According to rev-vdW-DF2, inward migration of S at the mixed Si/Ti-terminated (131) surface of C54-TiSi2 (axes a < b < c, 1.4 S atoms/nm², from its most stable site on the surface to that 2.15 to 4.3 Å deep) (remark: not checked against measurements; rough, as the saddle is mainly a motion of other atoms; the saddle leads to a state with a displaced host atom) has a zero-point vibrational energy (ZPVE) correction to the barrier height of -0.01 eV and a kinetic prefactor (300 °C) of 3.8e+12 s⁻¹.